First-principles data

[RPBE//rev-vdW-DF2] Mo(N(CH3)2)4 adsorbed on Mo(110) precovered with 9.1 O per nm², simulation cell of 1.75 nm² in the surface plane (remark: the same calculation in rev-vdW-DF2 missed its lab check on clean surfaces): E_ads (negative if bound) = 0.36 eV
[HSE06 ΔSCF on r²SCAN+rVV10 geometries] clean β-Si3N4(0001) slab, C atom (bonded to H and 2 C, and to Si of the surface) of intact adsorbed acetylacetone (enol), adsorbed at a surface density of 0.67 × 10¹⁴ per cm² (remark: its lab check passed, but had no case like this; the surface is metastable, as it has a lower form; at best metastable, as a reacted form is lower): BE(C 1s) relative to E_vac of the surface prior to adsorption (single-line experimental calibration) = 291.02 eV
[r2SCAN meta-GGA] an extra Na atom in amorphous Ga2O3, Fermi level at mid-gap (remark: not checked against measurements; a learned potential made the glass): energetically favored charge state = 1 e
[r²SCAN with a full core hole] In-Ga-Zn oxide (amorphous, 1:1:4 metal atomic ratio), O atom (neighbours Zn at 1.93 Å (which has 4 O), Zn at 1.94 Å (4 O), Zn at 1.97 Å (4 O), Zn at 2.08 Å (5 O)), pristine structure from quench run 1, 1 eV line broadening, absolute energy scale set by the measured peak of ZnO (remark: not checked against measurements; a learned potential made the glass): O K-edge σ_abs at peak 1 of 4 = 0.94 Mb, O K-edge XANES peak height (absolute cross section, 2nd of 4 peaks) = 0.96 Mb, O K-edge XANES peak cross-section (peak 3 of 4) = 0.48 Mb, σ_abs at the 4th of 4 O K-edge maxima = 0.45 Mb
[ωB97M-V//r²SCAN+rVV10] clean In2O3(111), bixbyite (D5_3) structure, reaction In* + 3 HCl(g) + pyridine(g) → In vacancy holding 3 H + InCl3(py)(g) (py = pyridine) at a top In atom (originally bonded to 5 O), lateral cell area of 1.78 nm² (remark: not checked against measurements; the last uptake includes an O atom's return to its site): energy of the overall reaction per atom removed = -2.79 eV
[HSE06 on r²SCAN+rVV10 geometries] 5-layer MoS2 with AbA BcB AbA CaC AcA stacking, atomic planes listed from the bottom, A/B/C for anions and a/b/c for cations (remark: not checked against measurements): valence-band maximum (VBM) at Γ vs. vacuum above the slab = -5.693 eV, layer-projected weight of the valence band maximum (VBM) on layer 1 from the bottom = 10 %, layer-projected weight of the valence band maximum (VBM) on layer 2 from the bottom = 40 %, layer-projected weight of the valence band maximum (VBM) on layer 3 from the bottom = 36 %, layer-projected weight of the valence band maximum (VBM) on layer 4 from the bottom = 13 %, layer-projected weight of the valence band maximum (VBM) on layer 5 from the bottom = 2 %
[rev-vdW-DF2] hydroxylated (101) face of α-cristobalite SiO2 with 4.9 OH nm⁻² present as single silanols, band of the Si-O stretch of OH bonded to Si (mixed with the bend of OH bonded to Si; motion of the slab's own bonds; 5 modes per cell) at the reacting site before the step O-H* + HfCl4 → O-HfCl3* + HCl, lateral cell size 1.6 nm² (remark: not checked against measurements): IR intensity per cell from the dynamic dipole normal to the surface = 260 km/mol
[optB88-vdW//rev-vdW-DF2] tetragonal CuAl2 [I4/mcm], (100) surface, outer planes as cut: Cu2/Al2/Al2/Cu2 at depths of 0.0/1.0/2.1/3.0 Å, axes: 6.0 × 6.0 × 4.9 Å (remark: not checked against measurements): surface energy (at mid-range chemical potentials) = 1.61 J m-2